Calculated properties

With DFT (PBEsol), we obtain for VWAuPt in Pmmm (on the lattice of VWRhPt) a mean density of states in a window of roughly ±0.2 eV centred on E_F of 0.961 states/eV per atom, an average Fermi velocity of 3.301 10⁵ m/s, a Drude ħω_p (rms average over x, y and z) of 5.425 eV and a ρ_0λ averaged over transport directions of 7.454 10⁻¹⁶ Ω m².
With DFT-LDA, we obtain for rhombohedral GaRuSr2 in R3m (1.5 GPa) a mean density of states in a window of roughly ±0.2 eV centred on E_F of 0.845 states/eV per atom and an average Fermi velocity of 3.230 10⁵ m/s.
With DFT (PBEsol), we obtain for MgRuPd2 in P4/mmm a mean density of states in a window of roughly ±0.2 eV centred on E_F of 1.222 states/eV per atom, an average Fermi velocity of 2.944 10⁵ m/s, a G_VRH of 56.69 GPa, an isotropic Young's modulus in the Voigt–Reuss–Hill (VRH) scheme of 153.3 GPa, an elastic constant C11 of 201.4 GPa and an elastic constant C12 of 154.7 GPa.
Calculations on TiCuZn in P4mm (on the lattice of TiRhZn) with r²SCAN+rVV10 yield a mean density of states in a window of roughly ±0.2 eV centred on E_F of 0.636 states/eV per atom, a DOS spin polarization near E_F of 20.94 % and a highest spin moment of any atom of 0.753 Bohr magnetons.
With r2SCAN meta-GGA, we obtain for orthorhombic NiPtSr in Imma a mean density of states in a window of roughly ±0.2 eV centred on E_F of 0.771 states/eV per atom.
With DFT-LDA, we obtain for orthorhombic C4HfTa3 in Pmmm (in the unit cell of Ta3TiC4) a mean density of states in a window of roughly ±0.2 eV centred on E_F of 0.303 states/eV per atom.
Calculations on orthorhombic ordered ZrTa0.5Nb0.5Ge in Immm with DFT (PBEsol) yield a mean density of states in a window of roughly ±0.2 eV centred on E_F of 0.470 states/eV per atom, a G_VRH of 66.15 GPa, an isotropic Young's modulus in the Voigt–Reuss–Hill (VRH) scheme of 174.4 GPa, a Poisson's ratio ν_H in the Hill approximation of 0.318, a polycrystalline longitudinal sound velocity of 5.200 km s⁻¹ and an isotropic aggregate V_S of 2.686 km s⁻¹.
With DFT-LDA, we obtain for tetragonal HfInZnZr in P4mm a mean density of states in a window of roughly ±0.2 eV centred on E_F of 0.777 states/eV per atom and an average Fermi velocity of 3.300 10⁵ m/s.
Calculations on monoclinic Ge4LuZr in Pm with HSE06 hybrid DFT yield a mean density of states in a window of roughly ±0.2 eV centred on E_F of 0.247 states/eV per atom.
Calculations on tetragonal CoNiSi2Zr in I-4m2 (uniaxial strain ∥ [001]: -1%) with HSE06 hybrid DFT yield a mean density of states in a window of roughly ±0.2 eV centred on E_F of 0.242 states/eV per atom, a DOS spin polarization near E_F of 16.89 %, a highest spin moment of any atom of 1.508 Bohr magnetons, a strain-induced change in total energy of 0.929 meV per atom and an axial stress under uniaxial loading (tensile positive) of -2.141 GPa.
With DFT (PBEsol), we obtain for monoclinic Cu3Ni2 in C2/m (in the unit cell of Mo3Ni2) a mean density of states in a window of roughly ±0.2 eV centred on E_F of 1.183 states/eV per atom.
Calculations on LaPtTe in P-6m2 with SG4 yield a mean density of states in a window of roughly ±0.2 eV centred on E_F of 0.704 states/eV per atom, an average Fermi velocity of 3.787 10⁵ m/s, a Drude ħω_p (rms average over x, y and z) of 3.611 eV, a bare in-plane plasma frequency ω_p,ab of 3.010 eV, an ω_p ∥ c of 4.584 eV and a ρ_0λ averaged over transport directions of 16.52 10⁻¹⁶ Ω m².